[r²SCAN ΔSCF on r²SCAN+rVV10 geometries] Mo(110), with half a layer of O in threefold hollows (2×1), C atom (bonded to 2 H, O and C; C-O 1.44 Å, C-C 1.51 Å; one of 2 alike) of intact adsorbed Si(OEt)4, coverage 0.89 per nm² (remark: not checked against measurements; at best metastable, as a reacted form is lower): initial-state part of the C 1s shift (relative to C bonded to 2 H, O and C in gaseous Si(OEt)4, after adding the adsorbate-free surface's work function) = 1.27 eV